First-principles data

Compound  Theory  Remark  0 K thermochemical limit for the reaction [eV]
electron-attachment-induced fragmentation of vapor-phase LaBr2(NH2) into LaBr(NH2)⁻ and neutral Br  PBE0-D3(BJ)//ωB97X-D3(BJ)  not checked against measurements  3.84
reaction ZnHCl(g) + e⁻ → ZnCl⁺(g) + H⁻(g) + e⁻  B2GP-PLYP-D3(BJ)//ωB97X-D3(BJ)  not checked against measurements  11.70